DFT results

| Formula | Symmetry | Case | Functional | Remark | Result | measured |
|---|---|---|---|---|---|---|
| MnMo11O48YZr5 | Cm, #8 | - | r2SCAN+rVV10 | - | bulk modulus 33 GPa | - |
| Al4As4MgTe | Pca2_1, #29 | - | r2SCAN+rVV10 | - | formation energy -0.65 eV/atom | - |
| (010) AlLiN4Si2 surface | Pc, #7 | - | r2SCAN+rVV10 | - | semilocal ionisation energy 6.06 eV; semilocal electron affinity 0.90 eV | - |
| calcium metagermanate perovskite | Pnma, #62 | - | DFT-HSE06 | - | computed least direct gap 3.98 eV; density 5.17 g/cm³; energy above competing phases 95 meV/atom | density 5.17 g/cm³ (perovskite) |
| Mg2MoN4W | Pm, #6 | H interstitial (H_{i}) | DFT-r2SCAN | - | binding energy of one added H atom -0.88 eV; volume that one added H atom takes up 3.8 Å³; change of the cell's net moment with one H atom added 0.00 μB | - |
| Lu15O48PbTcW7 | P1, #1 | - | r2SCANh | the magnetic order is undecided | largest atomic moment 0.97 μB | - |
| As2Pd15 | P-1, #2 | non-spin-polarized | DFT-r2SCAN | - | volume 15.3 Å³/atom | - |
| (001) ordered Co3Ge0.5Si0.5 surface | Pmmn, #59 | - | DFT-r2SCAN | - | work function 4.84 eV | - |
| Rb2Ga2O(BO3)2 | P21/c | - | DFT-r2SCAN | - | magnetic moment 0.00 μB/atom | - |
| (111) ErPt3 surface | Pm-3m, #221 | - | DFT-r2SCAN | - | surface energy 1.81 J/m2 | - |
| Ac2BaLa3Sb2Te4 | P4/mmm, #123 | - | r2SCAN+rVV10 | - | magnetic moment 0.00 μB/atom | - |
| O7Se4 | P2_1, #4 | - | DFT-r2SCAN | - | bulk modulus 20 GPa | - |